DFT results

PET-OMAD-S (machine-learned potential) gives InGa4As3Sb2 in Cm, No. 8 a bulk modulus K of 54 GPa.
PBEsol+D3(BJ) predicts that the (11-20) surface of AgTlSe2 in R3m (6.5 Å film) has an electron affinity (EA) of 5.06 eV.
SevenNet-l3i5+D3(BJ) (machine-learned potential) predicts that a neutral O vacancy in ZnO in F-43m (32-atom cell, Zn-rich) has an E_f of 1.16 eV.
WC predicts that a Ge2STe(010) slab in Cm, No. 8 (film 6.0 angstroms in thickness) (remark: doubtful: it includes the strain energy of another functional's geometry) has a surface formation energy of 0.44 J/m².